Calculated properties

hydroxylated (101) face of α-cristobalite (SiO2) bearing 4.9 Q³ silanols per nm², etch step (*O)3Si(CH3) + OH(g) → (*O)3Si(CH2•) + H2O(g) (OH• taking H), supercell cross-section 1.63 nm²
functional: HSE06-D3(BJ)//r2SCAN+rVV10
remark: this method missed its lab check on barriers; a barrierless path may exist; semilocal DFT tends to lower or remove radicals' barriers
E(TS) − E(adsorbed reactants): 0.05 eV
transition-state energy relative to the separated reactants: -0.44 eV
E_a,rev (from adsorbed products): 0.84 eV
overall reaction barrier, taken as the greatest climb from any state to a later one on the energy profile including desorption: 0.62 eV